First-principles data

Task: estimate the r²SCAN result for tetragonal La2NiGa10 (I4/mmm, tetragonal) (at the r2SCAN equilibrium geometry).
Answer: specific Sharvin conductance, (001) plane 0.144 ×10¹⁵ S/m², specific Sharvin conductance, (100) plane 0.309 ×10¹⁵ S/m², specific Sharvin conductance, (110) plane 0.290 ×10¹⁵ S/m², specific Sharvin conductance, (101) plane 0.306 ×10¹⁵ S/m² and specific Sharvin conductance, (111) plane 0.289 ×10¹⁵ S/m²

Q: What does r2SCAN with spin–orbit coupling give for L12 NbZn3 (Pm-3m, cubic) (remark: not checked against measurements)?
A: The specific Sharvin conductance, (001) plane is 0.491 ×10¹⁵ S/m², the specific Sharvin conductance, (110) plane is 0.504 ×10¹⁵ S/m², the specific Sharvin conductance, (111) plane is 0.478 ×10¹⁵ S/m² and the mean ballistic G/A, averaged over all planes is 0.499 ×10¹⁵ S/m².

Q: What does TASK give for Nb2B3 (Cmcm) (remark: not checked against measurements)?
A: The specific Sharvin conductance, (001) plane is 0.808 ×10¹⁵ S/m², the specific Sharvin conductance, (100) plane is 0.709 ×10¹⁵ S/m², the specific Sharvin conductance, (010) plane is 0.561 ×10¹⁵ S/m², the specific Sharvin conductance, (110) plane is 0.706 ×10¹⁵ S/m², the specific Sharvin conductance, (101) plane is 0.730 ×10¹⁵ S/m² and the specific Sharvin conductance, (011) plane is 0.805 ×10¹⁵ S/m².

Task: estimate the GGA-PBEsol result for orthorhombic YIrSn (Pnma, orthorhombic) (structure optimized with r2SCAN, axes chosen so that c > a > b).
Answer: specific Sharvin conductance, (111) plane 0.462 ×10¹⁵ S/m²

Q: What does GGA-PBEsol give for orthorhombic NbRuP (Pnma, orthorhombic) (structure optimized with r2SCAN, axes chosen so that c > a > b)?
A: The specific Sharvin conductance, (111) plane is 0.210 ×10¹⁵ S/m².

Task: estimate the r2SCAN with spin–orbit coupling result for hexagonal CaPdPb (P-62m, hexagonal) (at the r2SCAN equilibrium geometry).
Answer: specific Sharvin conductance, (0001) plane 0.259 ×10¹⁵ S/m², specific Sharvin conductance, (10-10) plane 0.270 ×10¹⁵ S/m², specific Sharvin conductance, (11-20) plane 0.270 ×10¹⁵ S/m² and specific Sharvin conductance, (10-11) plane 0.295 ×10¹⁵ S/m²

Q: What does GGA-PBEsol give for hexagonal YPtIn (P-62m, hexagonal) (at the r2SCAN equilibrium geometry)?
A: The specific Sharvin conductance, (0001) plane is 0.615 ×10¹⁵ S/m², the specific Sharvin conductance, (10-10) plane is 0.365 ×10¹⁵ S/m², the specific Sharvin conductance, (11-20) plane is 0.369 ×10¹⁵ S/m² and the specific Sharvin conductance, (10-11) plane is 0.603 ×10¹⁵ S/m².

Task: estimate the HSE result for Zr5Sn3Si (P63/mcm) (r2SCAN structure).
Answer: specific Sharvin conductance, (0001) plane 0.406 ×10¹⁵ S/m², specific Sharvin conductance, (10-10) plane 0.242 ×10¹⁵ S/m², specific Sharvin conductance, (11-20) plane 0.248 ×10¹⁵ S/m² and specific Sharvin conductance, (10-11) plane 0.371 ×10¹⁵ S/m²

Q: What does r2SCAN with spin–orbit coupling give for WC-type zirconium monotelluride (at the r2SCAN equilibrium geometry) (remark: its Fermi surface is small, so slight doping could change this greatly)?
A: The specific Sharvin conductance, (0001) plane is 0.0460 ×10¹⁵ S/m², the specific Sharvin conductance, (10-10) plane is 0.0364 ×10¹⁵ S/m², the specific Sharvin conductance, (11-20) plane is 0.0367 ×10¹⁵ S/m² and the specific Sharvin conductance, (10-11) plane is 0.0449 ×10¹⁵ S/m².

Q: What does GGA-PBEsol give for hexagonal Hf5NiSn3 (P63/mcm, hexagonal) (at the r2SCAN equilibrium geometry)?
A: The specific Sharvin conductance, (0001) plane is 0.654 ×10¹⁵ S/m², the specific Sharvin conductance, (10-10) plane is 0.316 ×10¹⁵ S/m², the specific Sharvin conductance, (11-20) plane is 0.320 ×10¹⁵ S/m² and the specific Sharvin conductance, (10-11) plane is 0.547 ×10¹⁵ S/m².

Task: estimate the HSE result for tetragonal TlCu6S4 (I4/mmm, tetragonal) (at the r2SCAN equilibrium geometry).
Answer: specific Sharvin conductance, (001) plane 0.0884 ×10¹⁵ S/m², specific Sharvin conductance, (100) plane 0.251 ×10¹⁵ S/m², specific Sharvin conductance, (110) plane 0.220 ×10¹⁵ S/m², specific Sharvin conductance, (101) plane 0.249 ×10¹⁵ S/m² and specific Sharvin conductance, (111) plane 0.219 ×10¹⁵ S/m²

Task: estimate the r²SCAN result for orthorhombic LaPdIn2 (Cmcm, orthorhombic) (r²SCAN meta-GGA geometry, axes labelled b, c, a from longest to shortest).
Answer: specific Sharvin conductance, (111) plane 0.424 ×10¹⁵ S/m²

Q: What does GGA-PBEsol give for Li2CuSn (F-43m) (r2SCAN structure)?
A: The specific Sharvin conductance, (001) plane is 0.670 ×10¹⁵ S/m², the specific Sharvin conductance, (110) plane is 0.669 ×10¹⁵ S/m² and the specific Sharvin conductance, (111) plane is 0.685 ×10¹⁵ S/m².

Task: estimate the r²SCAN result for orthorhombic LuGe2 (Cmcm, orthorhombic) (remark: not checked against measurements).
Answer: specific Sharvin conductance, (111) plane 0.635 ×10¹⁵ S/m² and mean ballistic G/A, averaged over all planes 0.580 ×10¹⁵ S/m²

Task: estimate the GGA-PBEsol result for YRuGa3 (Pm-3m) (r2SCAN structure).
Answer: specific Sharvin conductance, (001) plane 0.376 ×10¹⁵ S/m², specific Sharvin conductance, (110) plane 0.355 ×10¹⁵ S/m² and specific Sharvin conductance, (111) plane 0.355 ×10¹⁵ S/m²

Task: estimate the GGA-PBEsol result for orthorhombic LaZn4 (Cmcm, orthorhombic) (DFT-r2SCAN optimised structure, c0 < a0 < b0).
Answer: specific Sharvin conductance, (111) plane 0.478 ×10¹⁵ S/m²

Task: estimate the HSE result for orthorhombic Hf3Ni4Ge4 (Immm, orthorhombic) (r2SCAN-optimized geometry with lattice parameters a < b < c).
Answer: specific Sharvin conductance, (001) plane 0.153 ×10¹⁵ S/m², specific Sharvin conductance, (100) plane 0.256 ×10¹⁵ S/m², specific Sharvin conductance, (010) plane 0.196 ×10¹⁵ S/m², specific Sharvin conductance, (110) plane 0.244 ×10¹⁵ S/m², specific Sharvin conductance, (101) plane 0.254 ×10¹⁵ S/m² and specific Sharvin conductance, (011) plane 0.201 ×10¹⁵ S/m²

Q: What does HSE give for orthorhombic La3Pt4Zn4 (Immm, orthorhombic) (r2SCAN-optimized geometry with lattice parameters a < b < c)?
A: The specific Sharvin conductance, (001) plane is 0.305 ×10¹⁵ S/m², the specific Sharvin conductance, (100) plane is 0.478 ×10¹⁵ S/m², the specific Sharvin conductance, (010) plane is 0.397 ×10¹⁵ S/m², the specific Sharvin conductance, (110) plane is 0.475 ×10¹⁵ S/m², the specific Sharvin conductance, (101) plane is 0.471 ×10¹⁵ S/m² and the specific Sharvin conductance, (011) plane is 0.377 ×10¹⁵ S/m².

Task: estimate the HSE result for SrPdIn4 (Cmcm) (r2SCAN structure, axes a < c < b).
Answer: specific Sharvin conductance, (001) plane 0.415 ×10¹⁵ S/m², specific Sharvin conductance, (100) plane 0.525 ×10¹⁵ S/m², specific Sharvin conductance, (010) plane 0.367 ×10¹⁵ S/m², specific Sharvin conductance, (110) plane 0.519 ×10¹⁵ S/m², specific Sharvin conductance, (101) plane 0.494 ×10¹⁵ S/m² and specific Sharvin conductance, (011) plane 0.419 ×10¹⁵ S/m²

Task: estimate the HSE result for cubic LiMgPdSb (F-43m, cubic) (at the r2SCAN equilibrium geometry) (remark: the lattice has imaginary phonons at 295 K in one or more functionals).
Answer: specific Sharvin conductance, (001) plane 0.113 ×10¹⁵ S/m², specific Sharvin conductance, (110) plane 0.114 ×10¹⁵ S/m² and specific Sharvin conductance, (111) plane 0.114 ×10¹⁵ S/m²

Task: estimate the r2SCAN with spin–orbit coupling result for SrAu2 (Imma) (r2SCAN structure, axes a < b < c).
Answer: specific Sharvin conductance, (001) plane 0.392 ×10¹⁵ S/m², specific Sharvin conductance, (100) plane 0.410 ×10¹⁵ S/m², specific Sharvin conductance, (010) plane 0.287 ×10¹⁵ S/m², specific Sharvin conductance, (110) plane 0.406 ×10¹⁵ S/m², specific Sharvin conductance, (101) plane 0.411 ×10¹⁵ S/m² and specific Sharvin conductance, (011) plane 0.352 ×10¹⁵ S/m²

Task: estimate the GGA-PBEsol result for orthorhombic TaCoSi (Pnma, orthorhombic) (structure optimized with r2SCAN, axes chosen so that c > a > b).
Answer: specific Sharvin conductance, (001) plane 0.128 ×10¹⁵ S/m², specific Sharvin conductance, (100) plane 0.110 ×10¹⁵ S/m², specific Sharvin conductance, (010) plane 0.158 ×10¹⁵ S/m², specific Sharvin conductance, (110) plane 0.149 ×10¹⁵ S/m², specific Sharvin conductance, (101) plane 0.118 ×10¹⁵ S/m² and specific Sharvin conductance, (011) plane 0.153 ×10¹⁵ S/m²

Task: estimate the r²SCAN result for orthorhombic Ti3Rh5 (Pbam, orthorhombic) (DFT-r2SCAN optimised structure, c0 < a0 < b0).
Answer: specific Sharvin conductance, (111) plane 0.391 ×10¹⁵ S/m²

Task: estimate the r²SCAN result for LaI2 (I4/mmm) (r2SCAN structure) (remark: without dispersion, so weakly bound layers or chains may lie too far apart).
Answer: specific Sharvin conductance, (001) plane 0.0333 ×10¹⁵ S/m², specific Sharvin conductance, (100) plane 0.214 ×10¹⁵ S/m², specific Sharvin conductance, (110) plane 0.238 ×10¹⁵ S/m², specific Sharvin conductance, (101) plane 0.207 ×10¹⁵ S/m² and specific Sharvin conductance, (111) plane 0.234 ×10¹⁵ S/m²